Computed values

[rev-vdW-DF2] CH₃C(O)₂CC(CH₂)O on Mo(111): minimum adsorbate–surface C–Mo distance = 2.16 angstrom, minimum adsorbate–surface O–Mo distance = 1.99 angstrom, length of the longest C-C bond within the adsorbed species = 1.53 angstrom, maximum C-O bond length within the adsorbate = 1.47 angstrom